ion-pair production in the gas phase (e + BCl3(PH3) → PH3⁺ + BCl3⁻ + e) was studied in CCSD(T)//ωB97X-D3(BJ) (remark: not checked against measurements), where its minimum energy thermochemically required for the reaction at 0 K equals 9.52 eV. SiBrI2⁺ formation from gas-phase SiHBrI2 (e⁻ + SiHBrI2 → SiBrI2⁺ + H + 2e⁻) was studied in PBE0-D3(BJ)//ωB97X-D3(BJ) (remark: not checked against measurements), where its minimum energy thermochemically required for the reaction at 0 K equals 10.79 eV. the gas-phase dissociative electron attachment e⁻ + SnMe2Br → SnMe2⁻ + Br was studied in B2GP-PLYP-D3(BJ)//ωB97X-D3(BJ) (remark: not checked against measurements), where its minimum energy thermochemically required for the reaction at 0 K equals 1.73 eV. the electron-induced dipolar dissociation of gaseous SiH2ClI into Cl⁻ and SiH2I⁺ was studied in ωB97M-V//ωB97X-D3(BJ) (remark: not checked against measurements), where its minimum energy thermochemically required for the reaction at 0 K equals 8.62 eV. Within ωB97M-V//ωB97X-D3(BJ), the electron-induced dipolar dissociation of gaseous GaH(OH2) into H⁻ and Ga(OH2)⁺ (remark: not checked against measurements) is found to have a minimum energy thermochemically required for the reaction at 0 K of 7.17 eV. Within ωB97M-V//ωB97X-D3(BJ), the gas-phase dissociative electron attachment e⁻ + AlHMeCl → AlMeCl⁻ + H (remark: not checked against measurements) is found to have a minimum energy thermochemically required for the reaction at 0 K of 2.04 eV. the dissociative (e,2e) reaction of gas-phase WBr yielding W⁺ and atomic Br was studied in PBE0-D3(BJ)//ωB97X-D3(BJ) (remark: not checked against measurements; includes a large, rough spin-orbit shift), where its minimum energy thermochemically required for the reaction at 0 K equals 11.40 eV. Within B2GP-PLYP-D3(BJ)//ωB97X-D3(BJ), the gas-phase ion-pair formation e⁻ + IrCp(CO)(PF3) → IrCp(PF3)⁻ + CO⁺ + e⁻ (remark: not checked against measurements) is found to have a minimum energy thermochemically required for the reaction at 0 K of 15.42 eV.